## KLaPt2Sb2 (Pmm2, no. 25), biaxial ε∥ = -1%, (001) plane
vdW-DF-cx results
average DOS within approximately ±0.2 eV of the Fermi level: 0.558 states/eV per atom

## W3GeSi5 (Cm, no. 8), [010] axis strained uniaxially by +1.5%
LDA results
remark: doubtful
average DOS within approximately ±0.2 eV of the Fermi level: 0.094 states/eV per atom

## BaMnS3 (P63/mmc)
r2SCAN results
remark: doubtful
average DOS within approximately ±0.2 eV of the Fermi level: 0.035 states/eV per atom
near-EF spin polarization: -35.25 %

## TiCrC2 (R-3m)
PBEsol results
average DOS within approximately ±0.2 eV of the Fermi level: 0.479 states/eV per atom
Fermi-surface average of vF: 2.873 10⁵ m/s

## Y2Re2AlSb (Amm2, no. 38), at the lattice parameters of Y2Mn2AlSb
r2SCAN results
average DOS within approximately ±0.2 eV of the Fermi level: 0.586 states/eV per atom

## NbWS2Se2 (P-6m2, no. 187), biaxial ε∥ = -1%, (0001) plane
GFN1-xTB (tight binding) results
average DOS within approximately ±0.2 eV of the Fermi level: 0.849 states/eV per atom
strain energy: 1.861 meV/atom
⟨σ∥⟩ (tension positive): -1.796 GPa

## TiHfCN (R3m)
PBE results
average DOS within approximately ±0.2 eV of the Fermi level: 0.296 states/eV per atom
Fermi-surface average of vF: 6.686 10⁵ m/s

## CsCl-type LaZn (Pm-3m), -3% biaxial strain in the (111) plane, other dimensions held
PBE results
average DOS within approximately ±0.2 eV of the Fermi level: 1.012 states/eV per atom
Fermi-surface average of vF: 4.335 10⁵ m/s
strain energy: 19.64 meV/atom
⟨σ∥⟩ (tension positive): -4.109 GPa

## La2FeAlO6 (R-3, no. 148), biaxial ε∥ = -3%, (0001) plane
vdW-DF-cx results
average DOS within approximately ±0.2 eV of the Fermi level: 0.445 states/eV per atom
near-EF spin polarization: -100 %
largest local magnetic moment (spin contribution): 0.844 μB

## WCoGe (P-62m, no. 189)
BLYP results
average DOS within approximately ±0.2 eV of the Fermi level: 1.104 states/eV per atom
near-EF spin polarization: -21.22 %
largest local magnetic moment (spin contribution): 0.631 μB

## Ta3Co3Ge2Si (P-6, no. 174)
PBEsol results
average DOS within approximately ±0.2 eV of the Fermi level: 0.755 states/eV per atom

## Zr2InS3 (P-3m1, no. 164)
LDA results
average DOS within approximately ±0.2 eV of the Fermi level: 0.458 states/eV per atom